formula, space group, experiment, functional, remark, ΔH_f [eV per atom]
PPt3Y, P4mm, -, r2SCAN+SOC, -, -1.1
Ir3P3I5Cl, P31m, -, r2SCAN+D3(BJ), -, -0.5
Cr3Si-type Nb3Rh, -, -, TPSS, doubtful: it includes the strain energy of another functional's geometry, -0.2
In3NaP2Te2, P-4m2, -, GGA-PBEsol, -, -0.3
BePb3S4, C2/m, -, r²SCAN, -, -0.7
KNO2, Cm, "formation enthalpy = -370.2 kJ/mol (monoclinic, 298 K)", HSE, -, -0.9
Al4As2NSb, I-4, -, BEEF-vdW, -, -0.4
PtS3SeZr, Cm, -, TM, doubtful: it includes the strain energy of another functional's geometry, -0.9
InAlO3, R-3, -, DFT-LDA, -, -2.6
CaSnZn, P6_3/mmc, -, HSE, -, -0.5
Bi3CsMg4, P4/mmm, -, AM05, -, -0.4
rock-salt CHf, Fm-3m, "formation enthalpy = -230.3 kJ/mol (B1, 298 K)", r²SCAN, -, -1.1
C2TiV2, Immm, -, GAM, -, -0.2
YKSTe, R3m, -, MACE-MPA-0 (machine-learned potential), -, -1.6
GePt3Si2, Cm, -, vdW-DF3-opt2, doubtful: it includes the strain energy of another functional's geometry, -0.4
Al4Cu2Rh, Cmmm, -, HSE, doubtful: it includes the strain energy of another functional's geometry, -0.6
IrNb6Pt, Pm-3, -, SCAN+rVV10, -, -0.6
InAlGaP3, Cc, -, PET-OMAD-S (machine-learned potential), -, -0.4
Br2Cl2InO4Sc3, Fmm2, -, DFT-LDA, -, -2.8
HfOSc2, P6_3/mmc, -, r²SCAN, -, -1.6
YSF, P63mc, -, SCAN+rVV10, -, -3.3
Rh3Sb, I4/mmm, -, GGA-PBEsol, -, -0.2
As3CdGeIn2Sb, Cm, -, PET-OMat-S (machine-learned potential), -, -0.1
CrPd2Zn, Fmmm, -, HSE, -, -0.5
Ba2BiLaO6, Fm-3m, -, PBEsol+D3(BJ), doubtful: it includes the strain energy of another functional's geometry, -2.5
Fr2I6InY, Fm-3m, -, SOGGA11, -, -1.2
As2CuNiSr2, P-6m2, -, HSE, -, -0.9
AlAs5GaInSb2, Cm, -, MACE-MPA-0 (machine-learned potential), -, -0.1
Ge2Ta, Fddd, -, DFT-LDA, doubtful: it includes the strain energy of another functional's geometry, -0.3
Co2NiSn3, C2/m, -, BEEF-vdW, -, 0.1
AgMgZn4, P-6, -, HSE, -, -0.1
ordered GaSe0.5S0.5, C2/m, -, PET-OMat-S+D3(BJ) (machine-learned potential), -, -0.6